First-principles data

NbReS3Te (P3m1); PBE+D3(BJ); density of states within about 0.2 eV of the Fermi level: 0.622 states/eV per atom
HfTi$_3$O$_8$ (Cm), at p = 10 GPa; GFN1-xTB (tight binding) (remark: doubtful); volume: 10.5 Å³/atom
Al$_2$TaNbS$_8$ (C2), -3% equibiaxial strain in (001); RPBE (remark: doubtful); hole mass (harmonic mean over directions): 1.032 m_e
Ni2GeSi (P21/m); DFT (PBE); shortest distance from Ni to its first shell of neighbours: 2.286 Å; longest distance from Ni to its first shell of neighbours: 2.881 Å
Cd$_2$SeTe (R3m), -2% equibiaxial strain in (0001); DFT (PBE); lowest optical phonon at the zone centre (negative if imaginary): 30.46 cm⁻¹
TiGeC$_2$ (P6$_3$mc); PET-MAD-S 1.6 (machine-learned potential) (remark: without LO-TO splitting); highest zone-center phonon: 724 cm-1
AlInGa2O6 (P-3m1, no. 164); SevenNet-0+D3(BJ) (machine-learned potential); shear modulus (Hill average): 65.96 GPa; Young's modulus (Hill average): 176.9 GPa; elastic constant C11: 265.6 GPa; elastic constant C12: 178.1 GPa; elastic constant C13: 123.3 GPa; elastic constant C33: 291.0 GPa
MgCd$_2$SeTe$_2$ (Cm); DFT (PBEsol); lattice constant a: 14.84 Å; lattice constant b: 4.486 Å; lattice constant c: 6.309 Å; density: 5.094 g/cm³; mean distance to the nearest neighbour: 2.669 Å; β of the conventional cell: 115.1 °
molybdenum trioxide, sheet; DFT (PBE); calculated smallest direct gap: 2.555 eV
AlGa$_2$As$_3$ (P3m1); DFT (r2SCAN); volume: 22.8 Å³/atom
NdOBr (Cmme); DFT (PBEsol) (remark: doubtful: the gap is so narrow that the bands may be inverted); electron effective mass: 4.90 m_e
WMoSe$_3$Te (P3m1), -1% equibiaxial strain in (0001); PET-MAD-S 1.6+D3(BJ) (machine-learned potential); energy relative to the unstrained cell: 2.447 meV/atom; mean in-plane stress, positive in tension: -1.859 GPa